## GeO4Si [C2, no. 5]
PBE+D3(BJ) results
heat of formation: -2.10 eV/atom

## Co3Fe2Ni3 [P-4m2, no. 115]
EAM (force field) results
elastic stiffness coefficient c44: 107.3 GPa
Poisson's ratio (Voigt–Reuss–Hill average): 0.333

## PtSe3TeTi [Cm, no. 8], ultrathin sheet, 4L
PBE+D3(BJ) results
mean nearest-neighbour (NN) spacing: 2.512 angstrom
vertical height h between the lowest and highest atoms: 21.68 angstrom
average spacing between adjacent layers: 6.084 angstrom

## TiTaSi4 [F222]
GGA-PBE results
remark: doubtful: it includes the strain energy of another functional's geometry
heat of formation: -0.52 eV/atom

## MoNiPt [Imm2, no. 44]
GGA-PBEsol results
heat of formation: -0.27 eV/atom

## AlAs, (110)-oriented film, film thickness ~14 Å
GGA-PBE results
calculated E_g^dir: 1.377 eV

## As2In3N(11-20) surface [P3m1, no. 156], 6.0 Å thick
GGA-PBE results
remark: doubtful: it includes the strain energy of another functional's geometry
surface energy γ: 0.34 J m⁻²

## Ga3InN4 [Amm2, no. 38], -0.5% biaxial strain in the (010) plane ({110} of the parent cubic lattice)
GGA-PBE results
cell length a: 3.285 angstrom
unit-cell edge length b: 6.641 angstrom
lattice parameter c: 9.334 angstrom